formula, space group, system, method, remark, result, expt.
cobalt diselenide, C2/m, at 9 GPa, PBEsol, -, average DOS within approximately ±0.2 eV of the Fermi level 0.291 states/eV per atom, -
NaGaS₂, I-42d, -, PBEsol, doubtful, c lattice constant 8.970 Å, -
galena (lead monosulfide), Fm-3m, -0.5% biaxial strain in the (110) plane, GW (G0W0 from PBE), -, "computed direct gap E_g,dir 0.737 eV", "unstrained PbS (rocksalt, Fm-3m): smallest direct gap = 0.41 eV (300 K)"
PbMnWO₆, P312, spins parallel, HSE12s, -, largest atomic spin magnetic moment 3.102 μ_B, -
Ta₂Co, I4/mcm, "+3% uniaxial strain along [110], other dimensions held", PBEsol, "doubtful: the average over energy may be far from the value at the Fermi level itself, and can even change the other way", average DOS within approximately ±0.2 eV of the Fermi level 0.876 states/eV per atom, -
AgCdInSe₃, Cm, Cm order with 57% unlike pairs, TPSSh, doubtful: it includes the strain energy of another functional's geometry, ΔE relative to the Cm ordered structure (71% unlike pairs) 5.331 meV per atom, -
Co₃Ni, P-6m2, "+1% biaxial strain in the (0001) plane, other dimensions held", r2SCAN-L, -, net spin moment 1.43 μB per atom, -
Na₃LiS₄, Amm2, -, LDA, doubtful: it includes the strain energy of another functional's geometry, formation energy -0.84 eV atom⁻¹, -
ZrCu₃S₄, P-43m, -0.5% biaxial strain in the (001) plane, rev-vdW-DF2, -, average DOS within approximately ±0.2 eV of the Fermi level 1.027 states/eV per atom, -
ZrAuGa, P6₃/mmc, -, OFR2, -, formation energy -0.61 eV atom⁻¹, -
TiOsFeAl, F-43m, -, OFR2, -, cell volume per atom 13.2 Å^3/atom, -
C₅H₈NO₃PS, P2₁/c, -, HSE06+D3, -, computed energy gap 3.62 eV, -